Within rev-vdW-DF2//r²SCAN+rVV10, the reaction I(g) → I(surface) on I-covered NiAl(110) at a coverage of 4.3 I atoms/nm², starting from the clean surface (0.92 nm^2 surface supercell) (remark: r2SCAN+rVV10 missed its lab check) is found to have a mean ΔE_rxn from zero up to this coverage of -2.73 eV.
Within LAK on r²SCAN geometries, a Zn atom (neighbours O at 1.91, 1.91 and 2.00 Å; nearest metal Zn at 2.80 Å; 4.52 Å from the defect) at an O vacancy (charge +1; the missing O was bonded to 2 Ga and 1 Zn; nearest metals Ga at 1.9 Å, Zn at 1.9 Å, Ga at 2.5 Å, Zn at 3.0 Å and Ga at 3.4 Å) in amorphous Ga-Zn oxide (Ga:Zn = 1:1) (remark: a learned potential made the glass; this form is never the stable one in HSE06) is found to have a s-channel spin population in the atom's projector augmented-wave sphere of 0.001 electrons, an on-site p spin magnetisation within the PAW radius of 0.001 electrons and a net spin of d character in the atom's projector augmented-wave sphere of 0.001 electrons.